DFT results

compound, space group, case, functional, result, experiment
Ba1 Ca3 O1, "Pm-3m, cubic", -, DFT (PBEsol), density 3.103 g/cm³; mean distance to the nearest neighbour 2.854 Å; lattice constant a 5.270 Å; mean distance from the Ba site to its 12 nearest neighbours 3.727 Å, -
CuCdSn2O6, R3, -, DFT (PBE), density 6.694 g/cm³; mean distance to the nearest neighbour 2.098 Å; lattice constant a 5.473 Å; lattice constant c 14.61 Å; mean distance from the Cu site to its 6 nearest neighbours 2.180 Å, -
N6 Sc5 Y1, "C2/m, monoclinic", -, DFT (PBE), density 4.558 g/cm³; mean distance to the nearest neighbour 2.259 Å; lattice constant a 16.85 Å; lattice constant b 3.244 Å; lattice constant c 5.623 Å; β of the conventional cell 109.5 °, -
C1 Hf1 N1 Ti1, "P3m1, trigonal", -, DFT (PBEsol), density 9.387 g/cm³; mean distance to the nearest neighbour 2.217 Å; lattice constant a 3.044 Å; lattice constant c 5.563 Å; mean distance from the Hf site to its 6 nearest neighbours 2.281 Å, -
B1 Sb1, "P-6m2, hexagonal", -, rev-vdW-DF2, density 4.816 g/cm³; mean distance to the nearest neighbour 2.157 Å; lattice constant a 3.736 Å; mean distance from the Sb site to its 3 nearest neighbours 2.157 Å, -
Hf1 O8 Si3, "C2, monoclinic", at 9 GPa, DFT (PBEsol), density 5.716 g/cm³; mean distance to the nearest neighbour 1.662 Å; mean distance from the Hf site to its 4 nearest neighbours 2.071 Å, -
As1 Ga1 P1 Tl1, "Pmm2, orthorhombic", -, DFT (PBEsol), density 6.375 g/cm³; mean distance to the nearest neighbour 2.466 Å; lattice constant a 4.080 Å; lattice constant b 4.119 Å; lattice constant c 5.889 Å; mean distance from the Tl site to its 4 nearest neighbours 2.619 Å, -
Co8Si3Ge, Pm, spins alternating (010) planes, DFT (PBEsol), density 8.323 g/cm³; mean distance to the nearest neighbour 2.294 Å, -
O4 Si1 Ti1, "P6₃mc, hexagonal", -, r2SCAN meta-GGA, density 1.893 g/cm³; mean distance to the nearest neighbour 1.648 Å; lattice constant a 5.582 Å; lattice constant c 9.098 Å; mean distance from the Ti site to its 4 nearest neighbours 1.798 Å, -
Ga2Al2As3Sb, Pm, -, r2SCAN meta-GGA, density 4.614 g/cm³; mean distance to the nearest neighbour 2.481 Å; lattice constant a 5.781 Å; lattice constant b 4.098 Å; lattice constant c 8.203 Å; β of the conventional cell 90.09 °, -
Al1 Lu1 O3, "R32, rhombohedral", -, DFT (PBE), density 7.458 g/cm³; mean distance to the nearest neighbour 2.007 Å; lattice constant a 5.265 Å; lattice constant c 13.91 Å; mean distance from the Lu site to its 6 nearest neighbours 2.213 Å, "Al1 Lu1 O3 (Pnma): density = 8.4 g/cm³ (298 K, Ce-activated)"
C2 Ga2 Mg1, "P-6m2, hexagonal", -, r2SCAN meta-GGA, density 4.622 g/cm³; lattice constant a 3.577 Å; mean distance from the Ga site to its 5 nearest neighbours 2.257 Å, -